Computed values

Compound & Space group & System & Theory & Remark & Result \\
\hline
Hf2Sn3Se10 & C2/m & sheet, 2 layers & SG4 & - & density of states within about 0.2 eV of the Fermi level 0.306 states/eV per atom \\
ZrMn2B2 & I4/mmm & - & PBEsol & - & density of states within about 0.2 eV of the Fermi level 0.749 states/eV per atom; spin polarisation near the Fermi level 51.94 %; shear modulus (Hill average) 102.6 GPa; Young's modulus (Hill average) 270.6 GPa; elastic constant C11 316.7 GPa; elastic constant C12 277.9 GPa \\
Al2Au2Sr & - & (100)-oriented slab, around 9 Å in thickness, indices relative to the ordered structure's axes & PBEsol & - & density of states within about 0.2 eV of the Fermi level 0.590 states/eV per atom \\
La3Pd2Ag & R-3c & (11-20) surface, 3.8 Å film & vdW-DF2 & doubtful: the cell's symmetry or starting geometry may have kept it from a lower structure & density of states within about 0.2 eV of the Fermi level 1.040 states/eV per atom \\
(100)-oriented β-tungsten monoboride surface & Cmcm, orthorhombic & 9.5 Å slab & LDA & - & density of states within about 0.2 eV of the Fermi level 0.452 states/eV per atom \\
(010)-oriented Ge2La2Pd surface & C2/m, monoclinic & 4.4 Å slab & PBEsol & - & density of states within about 0.2 eV of the Fermi level 0.658 states/eV per atom \\
Ba2LaO3 & - & (001)-oriented slab, about 12 Å thick, orientation given in the ordered crystal's axes, with strontium in place of the outermost barium & BLYP & - & density of states within about 0.2 eV of the Fermi level 0.366 states/eV per atom \\
BaLa2Zn3 & P4/mmm & (110) surface, 8.0 Å film & HSE06 & - & density of states within about 0.2 eV of the Fermi level 0.750 states/eV per atom \\
(10-10)-oriented AlNiZr surface & P-62m, hexagonal & 17.8 Å slab & r2SCAN & - & density of states within about 0.2 eV of the Fermi level 0.570 states/eV per atom \\
(001)-oriented SbSc2Se surface & Pnma, orthorhombic & 6.7 Å slab & r2SCAN+SOC & - & density of states within about 0.2 eV of the Fermi level 1.188 states/eV per atom \\
Mg3Rh4Ti & R-3m, rhombohedral & - & BEEF-vdW & - & density of states within about 0.2 eV of the Fermi level 0.419 states/eV per atom \\
Ti4VN4 & I4/m & (001) surface, 4.2 Å film & r2SCAN+D3(BJ) & - & density of states within about 0.2 eV of the Fermi level 0.641 states/eV per atom \\
In2Pt & - & (101)-oriented slab, thickness of about 11 Å, with substitution of the outermost In by Al & HSE06 & doubtful & density of states within about 0.2 eV of the Fermi level 0.413 states/eV per atom \\
WAl & P4/nmm & (101) surface, 11.3 Å film & HSE06 & - & density of states within about 0.2 eV of the Fermi level 0.282 states/eV per atom \\
(001)-oriented CaF6In surface & Fm-3m, cubic & 4.3 Å slab & r2SCAN & - & density of states within about 0.2 eV of the Fermi level 2.568 states/eV per atom \\
Au8Sb & I4/mmm, tetragonal & - & MS0 & - & density of states within about 0.2 eV of the Fermi level 0.326 states/eV per atom \\
(100)-oriented BaBi5 surface & Immm, orthorhombic & 10.1 Å slab & WC & doubtful & density of states within about 0.2 eV of the Fermi level 0.518 states/eV per atom \\
Au2La2Ni & C2/m, monoclinic & - & WC & - & density of states within about 0.2 eV of the Fermi level 0.594 states/eV per atom \\
Zr5NbC5 & C2/m & (100) surface, 4.9 Å film & r2SCAN & - & density of states within about 0.2 eV of the Fermi level 0.572 states/eV per atom \\
(001)-oriented NiTi3 surface & Cmcm, orthorhombic & 6.1 Å slab & HSE12s & - & density of states within about 0.2 eV of the Fermi level 1.076 states/eV per atom \\
ReS4W & Cm, monoclinic & atomically thin sheet, layer count 2 & LDA & - & density of states within about 0.2 eV of the Fermi level 0.492 states/eV per atom \\
CuGe & P63/mmc & (11-20) surface, 11.3 Å film & HSEsol+SOC & - & density of states within about 0.2 eV of the Fermi level 0.314 states/eV per atom \\
(001)-oriented Mo2Nb2Zr surface & Cmcm, orthorhombic & 9.3 Å slab & r2SCAN & - & density of states within about 0.2 eV of the Fermi level 1.131 states/eV per atom \\
(100)-oriented As2FeRhSr surface & I-4m2, tetragonal & 6.0 Å slab & PBEsol & - & density of states within about 0.2 eV of the Fermi level 0.711 states/eV per atom; spin polarisation near the Fermi level -29.38 %; largest spin moment on one atom 1.973 μB \\
(110)-oriented Ir5Nb4V surface & P4/mmm, tetragonal & 4.0 Å slab & PBEsol & doubtful & density of states within about 0.2 eV of the Fermi level 1.177 states/eV per atom \\
MoIr2Co & I4/mmm & (100) surface, 5.7 Å film & r2SCAN+rVV10 & - & density of states within about 0.2 eV of the Fermi level 1.099 states/eV per atom; spin polarisation near the Fermi level -0.02 %; largest spin moment on one atom 2.070 μB \\
NbSe4Sn & C2/m, monoclinic & - & optB88-vdW & - & density of states within about 0.2 eV of the Fermi level 0.459 states/eV per atom \\
AuCuPd2Sn4 & - & (10-10)-oriented slab, thickness ≈ 11 Å & PBEsol & - & density of states within about 0.2 eV of the Fermi level 0.514 states/eV per atom \\
TiNbMnRu & P4mm & - & PBEsol+SOC & - & density of states within about 0.2 eV of the Fermi level 0.318 states/eV per atom \\
Ti3W2Zn & - & (110) film, about 9 Å thick, with Hf for the outermost Ti & r2SCAN & - & density of states within about 0.2 eV of the Fermi level 0.994 states/eV per atom \\
(110)-oriented Fe2MoPt3 surface & P4/mmm, tetragonal & 3.8 Å slab & r2SCAN & doubtful & density of states within about 0.2 eV of the Fermi level 0.807 states/eV per atom \\
Ni4Cu5 & I4/mmm & (101) surface, 9.5 Å film & r2SCAN & - & density of states within about 0.2 eV of the Fermi level 0.763 states/eV per atom; spin polarisation near the Fermi level -52.54 %; largest spin moment on one atom 0.755 μB \\